Calculated properties

Within DFT-PBE, tin-site indium (In_Sn) in rhombohedral CdSnP2 (cadmium tin diphosphide) (space group R3m, rhombohedral) (sublattice concentration 1/7) is found to have an energy of substitution of -0.25 eV.

Within PET-OMat-S (machine-learned potential), cadmium-site indium (In_Cd) in B1 cadmium(II) sulfide (sublattice concentration 1/16) is found to have an energy of substitution of -0.09 eV.